Simulation summary

When tetragonal PtCuCaSi2 in No. 119 (under biaxial strain of +2.4% in the (001) plane) is calculated with PET-OMAD-S (machine-learned potential), the strain energy per atom is 7.983 meV atom⁻¹ and the mean in-plane stress (negative in compression) is 3.239 GPa.